Simulation summary

With r²SCAN+rVV10, we obtain for KTlGa2Br8 (R-3) a volume of 33.2 Å³/atom.

With r²SCAN+rVV10 shifted to the HSE06 gap, we obtain for Rb₃Pm₂HoSe₆ (C2/m, no. 12) (remark: 4f levels left out) an onset of direct absorption at 1 per μm of 3.33 eV, a calculated onset above band gap of 0.66 eV, an onset of direct absorption at 10 per μm of 3.44 eV, a direct absorption at 589 nm of 0.00 per μm and an efficiency of an ideal solar cell 0.5 μm thick by direct absorption of 1.7 %.

With DFT-r2SCAN, we obtain for Pd17Se15 (Pm-3m) a nearest neighbours (Pd–Se) of 2.44 Å.

Calculations on AgIn₄Ga₅ (C2, no. 5) with DFT-r2SCAN yield a mean Bader charge (Ag) of -0.35 e, a mean Bader charge (In) of 0.26 e and a mean Bader charge (Ga) of -0.14 e.

Calculations on MnPt₂Au (P4/mmm, no. 123) with DFT-r2SCAN yield a site moments (Mn) of 4.18 μB, a site moments (Pt) of 0.14 μB and a site moments (Au) of 0.06 μB.

Calculations on SrCaAgAu (Amm2, no. 38) with DFT-r2SCAN yield a mean Bader basin volume (Sr) of 21.2 Å³, a mean Bader basin volume (Ca) of 16.4 Å³, a mean Bader basin volume (Ag) of 35.8 Å³ and a mean Bader basin volume (Au) of 39.4 Å³.

Calculations on Y2Rh2Ag (P4/mbm) with DFT-r2SCAN yield a bulk modulus of 106 GPa.

With DFT-r2SCAN, we obtain for TiVC2 (P63/mmc) a field gradient Vzz (Ti) of 0.73 ×10²¹ V/m², a field gradient's asymmetry (Ti) of 0.00, a quadrupole coupling size (Ti) of 4.37 MHz, a highest NQR line (Ti) of 0.936 MHz, a field gradient Vzz (V) of -2.47 ×10²¹ V/m² and a field gradient's asymmetry (V) of 0.00.

Calculations on BaMgAg₃ (P6₃/mmc, no. 194) with DFT-r2SCAN yield a states at the Fermi level per eV per atom of its element (Ba 5d) of 0.66 and a states at the Fermi level per eV per atom of its element (Ag 4d) of 0.025.

With r²SCAN+rVV10, we obtain for C10H11N3O4 (P-1) an electrons per atom (filled shells, N 2p) of 3.5 and a band centre from the valence band top (filled shells, N 2p) of -5.53 eV.

With r²SCAN+rVV10, we obtain for CrSiSe₃ (R-3, no. 148) a mean Bader charge (Cr) of 1.26 e, a mean Bader charge (Si) of 1.63 e and a mean Bader charge (Se) of -0.96 e.

Calculations on Ti₄Fe₅Al (P4/mmm, no. 123) with DFT-r2SCAN yield a field gradient Vzz (Al) of -1.24 ×10²¹ V/m², a field gradient's asymmetry (Al) of 0.00, a quadrupole coupling size (Al) of 4.41 MHz and a highest NQR line (Al) of 1.32 MHz.

With r²SCAN+rVV10 shifted to the HSE06 gap, we obtain for C₂₄H₂₂Cl₂N₄O₆ (P-1, no. 2) a calculated onset above band gap of 0.72 eV, an onset of direct absorption at 10 per μm of 3.15 eV, a direct absorption at 589 nm of 0.00 per μm and an efficiency of an ideal solar cell 0.5 μm thick by direct absorption of 4.3 %.

With DFT-r2SCAN, we obtain for Y₂Co₃Si₅ (C2/c, no. 15) a magnetic moment of 0.00 μB/atom.

With DFT-HSE06, we obtain for K₃DyY₂S₆ (C2/m, no. 12) (remark: 4f levels left out) a calculated band gap of 3.26 eV.

Calculations on ThPu₄H₁₀ (I4/mmm, no. 139) with DFT-r2SCAN yield a calculated band gap of 0.00 eV.

Calculations on Co₂NiCu (P4mm, no. 99) with DFT-r2SCAN yield a colour CIELAB (L*) of 84, a colour CIELAB (a*) of 3, a colour CIELAB (b*) of 3 and a colour CIELAB (C*) of 4.

Calculations on La₂Au₄Zn₃Ga (P-4m2, no. 115) with DFT-r2SCAN yield a reflectance (450 nm) of 60 %, a reflectance (550 nm) of 60 %, a reflectance (633 nm) of 66 % and a reflectance (650 nm) of 67 %.

With DFT-r2SCAN, we obtain for Sc₈P₄Se₃ (C2/m, no. 12) a colour CIELAB (L*) of 60, a colour CIELAB (a*) of 2, a colour CIELAB (b*) of -6 and a colour CIELAB (C*) of 7.

Calculations on CdF₂·H₂O (Cmc2₁, no. 36) with r²SCAN+rVV10 yield an electron mass within layers of 0.41 m_e, an electron density of states mass of 0.42 m_e, an effective density of conduction states at 300 K of 6.9e+18 per cm³, a distance to the next conduction band of 4.16 eV, a hole mass of 4.4 m_e and a hole mass within layers of 3.7 m_e.

With DFT-r2SCAN, we obtain for Mn₄Pd₅Ag (Pmmm, no. 47) a states at the Fermi level per eV per atom of its element (Mn 3d) of 0.096, a states at the Fermi level per eV per atom of its element (Pd 4d) of 0.051 and a states at the Fermi level per eV per atom of its element (Ag 4d) of 0.038.

Calculations on TlZrS₂F (P2₁/m, no. 11) with DFT-r2SCAN yield an electron effective mass of 0.96 m_e.

Calculations on C₈H₁₂N₂O₃ (P2₁, no. 4) with DFT-HSE06 yield a calculated band gap of 6.10 eV.

Calculations on Y₂TiRh₅B₂ (P4/mbm, no. 127) with DFT-r2SCAN yield a reflectance (450 nm) of 47 %, a reflectance (550 nm) of 46 %, a reflectance (633 nm) of 47 % and a reflectance (650 nm) of 48 %.